Calculated properties

DFT-LDA gives a 2D sheet of Cl3Mn (on the lattice of TiCl3) (remark: doubtful) a work function of 6.5 eV.

MACE-MPA-0 (machine-learned potential) gives Zr2V3N5 in R-3m a lowest optical phonon at the zone centre (negative if imaginary) of 89.79 cm⁻¹.

PBEsol+D3 gives a 2D sheet of AgBP2S6 (+1.5% biaxial strain in its plane) (remark: doubtful: it relaxed to a cell whose proportions differ from the given one's by over 8%) a hole mass (harmonic mean over directions) of 0.770 m_e, an energy relative to the unstrained cell of 3.478 meV/atom and a mean in-plane stress, positive in tension of 1.163 N/m.

MACE-MPA-0 (machine-learned potential) predicts that tetragonal CGeSi2 in P-4m2 (remark: doubtful: it relaxed to a cell whose proportions differ from the given one's by over 8%) has a volume of 15 Å³/atom.